First-principles data

compound; space group; theory; result
RbPt4O8; R-3m; r2SCAN meta-GGA; "plasma frequency 0.49 eV; square root of the mean-square Fermi velocity 0.54 ×10⁵ m/s; electrical resistivity times electron MFP 125 ×10⁻¹⁶ Ω m²; lowest plasma frequency ω_p 0.16 eV; largest principal value of ω_p 0.59 eV; best-axis ρλ 89.6 ×10⁻¹⁶ Ω m²"
rhombohedral Mg2Hf2Rh3; R-3m; r2SCAN meta-GGA; "plasma frequency 4.10 eV; square root of the mean-square Fermi velocity 4.71 ×10⁵ m/s; electrical resistivity times electron MFP 14.7 ×10⁻¹⁶ Ω m²; lowest plasma frequency ω_p 3.10 eV; largest principal value of ω_p 4.52 eV; best-axis ρλ 12.5 ×10⁻¹⁶ Ω m²"
orthorhombic Pd6Au5Sn; Immm; r2SCAN meta-GGA; "plasma frequency 5.46 eV; square root of the mean-square Fermi velocity 8.56 ×10⁵ m/s; electrical resistivity times electron MFP 14.6 ×10⁻¹⁶ Ω m²; lowest plasma frequency ω_p 5.18 eV; largest principal value of ω_p 5.96 eV; best-axis ρλ 12.4 ×10⁻¹⁶ Ω m²"
rhombohedral Sr3La2CoFe4O15; R-3m; r²SCAN+U; "plasma frequency 2.35 eV; square root of the mean-square Fermi velocity 5.08 ×10⁵ m/s; electrical resistivity times electron MFP 47.8 ×10⁻¹⁶ Ω m²; lowest plasma frequency ω_p 2.30 eV; largest principal value of ω_p 2.45 eV; best-axis ρλ 46.0 ×10⁻¹⁶ Ω m²"
orthorhombic PdAuBi; Cmcm; r2SCAN meta-GGA; "plasma frequency 4.80 eV; square root of the mean-square Fermi velocity 7.84 ×10⁵ m/s; electrical resistivity times electron MFP 17.6 ×10⁻¹⁶ Ω m²; lowest plasma frequency ω_p 4.54 eV; largest principal value of ω_p 5.09 eV; best-axis ρλ 16.9 ×10⁻¹⁶ Ω m²"
BaAuAl2; R-3m; r2SCAN meta-GGA; "plasma frequency 4.15 eV; square root of the mean-square Fermi velocity 6.42 ×10⁵ m/s; electrical resistivity times electron MFP 20.2 ×10⁻¹⁶ Ω m²; lowest plasma frequency ω_p 2.80 eV; largest principal value of ω_p 4.67 eV; best-axis ρλ 16.6 ×10⁻¹⁶ Ω m²"
La2MnRu2; Immm; r2SCAN meta-GGA; "plasma frequency 3.03 eV; square root of the mean-square Fermi velocity 3.65 ×10⁵ m/s; electrical resistivity times electron MFP 21.9 ×10⁻¹⁶ Ω m²; lowest plasma frequency ω_p 2.78 eV; largest principal value of ω_p 3.18 eV; best-axis ρλ 21.3 ×10⁻¹⁶ Ω m²"
tetragonal Cu2ZnAsS4; I-42m; r2SCAN meta-GGA; "plasma frequency 1.98 eV; square root of the mean-square Fermi velocity 2.82 ×10⁵ m/s; electrical resistivity times electron MFP 35.9 ×10⁻¹⁶ Ω m²; lowest plasma frequency ω_p 1.40 eV; largest principal value of ω_p 2.21 eV; best-axis ρλ 29.6 ×10⁻¹⁶ Ω m²"
orthorhombic Rh2SbAs; Pmn2_1; r2SCAN meta-GGA; "plasma frequency 3.23 eV; square root of the mean-square Fermi velocity 4.18 ×10⁵ m/s; electrical resistivity times electron MFP 22.0 ×10⁻¹⁶ Ω m²; lowest plasma frequency ω_p 2.49 eV; largest principal value of ω_p 3.63 eV; best-axis ρλ 17.2 ×10⁻¹⁶ Ω m²"
orthorhombic Fe2Pd3Pt; Cmcm; r2SCAN meta-GGA; "plasma frequency 5.32 eV; square root of the mean-square Fermi velocity 5.65 ×10⁵ m/s; electrical resistivity times electron MFP 12.0 ×10⁻¹⁶ Ω m²; lowest plasma frequency ω_p 4.59 eV; largest principal value of ω_p 6.37 eV; best-axis ρλ 7.64 ×10⁻¹⁶ Ω m²"
rhombohedral Ca3MgAg8; R3m; r2SCAN meta-GGA; "plasma frequency 4.76 eV; square root of the mean-square Fermi velocity 6.32 ×10⁵ m/s; electrical resistivity times electron MFP 15.0 ×10⁻¹⁶ Ω m²; lowest plasma frequency ω_p 4.47 eV; largest principal value of ω_p 5.29 eV; best-axis ρλ 12.8 ×10⁻¹⁶ Ω m²"
tetragonal Pd9PtAu2; P4/mmm; r2SCAN meta-GGA; "plasma frequency 5.43 eV; square root of the mean-square Fermi velocity 3.65 ×10⁵ m/s; electrical resistivity times electron MFP 8.31 ×10⁻¹⁶ Ω m²; lowest plasma frequency ω_p 5.27 eV; largest principal value of ω_p 5.51 eV; best-axis ρλ 7.98 ×10⁻¹⁶ Ω m²"
hexagonal SrLa3Rh; P6_3/mmc; r2SCAN meta-GGA; "plasma frequency 2.25 eV; square root of the mean-square Fermi velocity 2.64 ×10⁵ m/s; electrical resistivity times electron MFP 30.0 ×10⁻¹⁶ Ω m²; lowest plasma frequency ω_p 1.95 eV; largest principal value of ω_p 2.75 eV; best-axis ρλ 20.6 ×10⁻¹⁶ Ω m²"
cubic La4RhIn12; Im-3m; r2SCAN meta-GGA; "plasma frequency 3.31 eV; square root of the mean-square Fermi velocity 5.75 ×10⁵ m/s; electrical resistivity times electron MFP 27.7 ×10⁻¹⁶ Ω m²"
tetragonal AgAu2Te4; I4_1/a; r²SCAN+rVV10; "plasma frequency 2.04 eV; square root of the mean-square Fermi velocity 3.26 ×10⁵ m/s; electrical resistivity times electron MFP 42.1 ×10⁻¹⁶ Ω m²; lowest plasma frequency ω_p 1.14 eV; largest principal value of ω_p 2.37 eV; best-axis ρλ 31.8 ×10⁻¹⁶ Ω m²"
monoclinic AgAu2Sn8; C2/m; r2SCAN meta-GGA; "plasma frequency 5.78 eV; square root of the mean-square Fermi velocity 8.81 ×10⁵ m/s; electrical resistivity times electron MFP 13.9 ×10⁻¹⁶ Ω m²; lowest plasma frequency ω_p 5.01 eV; largest principal value of ω_p 6.39 eV; best-axis ρλ 11.9 ×10⁻¹⁶ Ω m²"
monoclinic La2Ga3Si2; C2/m; r2SCAN meta-GGA; "plasma frequency 3.87 eV; square root of the mean-square Fermi velocity 6.25 ×10⁵ m/s; electrical resistivity times electron MFP 21.4 ×10⁻¹⁶ Ω m²; lowest plasma frequency ω_p 3.75 eV; largest principal value of ω_p 3.97 eV; best-axis ρλ 21.2 ×10⁻¹⁶ Ω m²"
monoclinic Y4PdPt3; Pm; r2SCAN meta-GGA; "plasma frequency 3.70 eV; square root of the mean-square Fermi velocity 4.46 ×10⁵ m/s; electrical resistivity times electron MFP 16.9 ×10⁻¹⁶ Ω m²; lowest plasma frequency ω_p 3.02 eV; largest principal value of ω_p 4.12 eV; best-axis ρλ 13.9 ×10⁻¹⁶ Ω m²"
orthorhombic NbNiRu; Amm2; r2SCAN meta-GGA; "plasma frequency 3.49 eV; square root of the mean-square Fermi velocity 3.32 ×10⁵ m/s; electrical resistivity times electron MFP 15.1 ×10⁻¹⁶ Ω m²; lowest plasma frequency ω_p 2.84 eV; largest principal value of ω_p 4.05 eV; best-axis ρλ 11.9 ×10⁻¹⁶ Ω m²"
Nb2RhPd; P4/mmm; r2SCAN meta-GGA; "plasma frequency 6.60 eV; square root of the mean-square Fermi velocity 5.56 ×10⁵ m/s; electrical resistivity times electron MFP 6.92 ×10⁻¹⁶ Ω m²; lowest plasma frequency ω_p 6.43 eV; largest principal value of ω_p 6.94 eV; best-axis ρλ 6.37 ×10⁻¹⁶ Ω m²"
cubic Ag3HfF8; Pm-3m; r2SCAN meta-GGA; "plasma frequency 0.88 eV; square root of the mean-square Fermi velocity 0.78 ×10⁵ m/s; electrical resistivity times electron MFP 52.6 ×10⁻¹⁶ Ω m²; spin polarization P of the electric current -100 %"
Ti7Zn2In3; Fmmm; r2SCAN meta-GGA; "plasma frequency 1.60 eV; square root of the mean-square Fermi velocity 1.82 ×10⁵ m/s; electrical resistivity times electron MFP 38.9 ×10⁻¹⁶ Ω m²; lowest plasma frequency ω_p 1.46 eV; largest principal value of ω_p 1.75 eV; best-axis ρλ 37.0 ×10⁻¹⁶ Ω m²"
cubic Mg6Co16Si7; Fm-3m; r2SCAN meta-GGA; "plasma frequency 1.30 eV; square root of the mean-square Fermi velocity 1.12 ×10⁵ m/s; electrical resistivity times electron MFP 36.1 ×10⁻¹⁶ Ω m²"
tetragonal Ta4NbIr5; P4/mmm; r2SCAN meta-GGA; "plasma frequency 7.22 eV; square root of the mean-square Fermi velocity 6.77 ×10⁵ m/s; electrical resistivity times electron MFP 6.80 ×10⁻¹⁶ Ω m²; lowest plasma frequency ω_p 6.64 eV; largest principal value of ω_p 7.49 eV; best-axis ρλ 6.06 ×10⁻¹⁶ Ω m²"
BaGaSi; P-6m2; r2SCAN meta-GGA; "plasma frequency 3.49 eV; square root of the mean-square Fermi velocity 5.58 ×10⁵ m/s; electrical resistivity times electron MFP 23.0 ×10⁻¹⁶ Ω m²; lowest plasma frequency ω_p 2.24 eV; largest principal value of ω_p 3.97 eV; best-axis ρλ 18.0 ×10⁻¹⁶ Ω m²"
tetragonal Ca3HfPt4; P4/mmm; r2SCAN meta-GGA; "plasma frequency 4.37 eV; square root of the mean-square Fermi velocity 6.12 ×10⁵ m/s; electrical resistivity times electron MFP 17.4 ×10⁻¹⁶ Ω m²; lowest plasma frequency ω_p 3.27 eV; largest principal value of ω_p 4.82 eV; best-axis ρλ 15.2 ×10⁻¹⁶ Ω m²"
tetragonal NiCu4Zn5; P4/mmm; r2SCAN meta-GGA; "plasma frequency 7.90 eV; square root of the mean-square Fermi velocity 9.70 ×10⁵ m/s; electrical resistivity times electron MFP 8.17 ×10⁻¹⁶ Ω m²; lowest plasma frequency ω_p 7.62 eV; largest principal value of ω_p 8.03 eV; best-axis ρλ 7.63 ×10⁻¹⁶ Ω m²"
SrTcMnP2; I-4m2; r2SCAN meta-GGA; "plasma frequency 3.34 eV; square root of the mean-square Fermi velocity 4.78 ×10⁵ m/s; electrical resistivity times electron MFP 21.8 ×10⁻¹⁶ Ω m²; lowest plasma frequency ω_p 1.86 eV; largest principal value of ω_p 3.87 eV; best-axis ρλ 16.6 ×10⁻¹⁶ Ω m²"
tetragonal Mg4Ni3Cu; P4/mmm; r2SCAN meta-GGA; "plasma frequency 5.92 eV; square root of the mean-square Fermi velocity 6.78 ×10⁵ m/s; electrical resistivity times electron MFP 10.6 ×10⁻¹⁶ Ω m²; lowest plasma frequency ω_p 5.52 eV; largest principal value of ω_p 6.11 eV; best-axis ρλ 9.82 ×10⁻¹⁶ Ω m²"
AuSn3P2; I4/mmm; r2SCAN meta-GGA; "plasma frequency 6.98 eV; square root of the mean-square Fermi velocity 10.4 ×10⁵ m/s; electrical resistivity times electron MFP 11.0 ×10⁻¹⁶ Ω m²; lowest plasma frequency ω_p 5.80 eV; largest principal value of ω_p 7.50 eV; best-axis ρλ 9.86 ×10⁻¹⁶ Ω m²"
tetragonal Sc6HfAl; P4/mmm; r2SCAN meta-GGA; "plasma frequency 1.88 eV; square root of the mean-square Fermi velocity 1.77 ×10⁵ m/s; electrical resistivity times electron MFP 26.5 ×10⁻¹⁶ Ω m²; lowest plasma frequency ω_p 1.69 eV; largest principal value of ω_p 2.20 eV; best-axis ρλ 20.3 ×10⁻¹⁶ Ω m²"
trigonal BaScPt2Ga2; P-3m1; r2SCAN meta-GGA; "plasma frequency 4.00 eV; square root of the mean-square Fermi velocity 5.05 ×10⁵ m/s; electrical resistivity times electron MFP 17.4 ×10⁻¹⁶ Ω m²; lowest plasma frequency ω_p 2.04 eV; largest principal value of ω_p 4.69 eV; best-axis ρλ 13.4 ×10⁻¹⁶ Ω m²"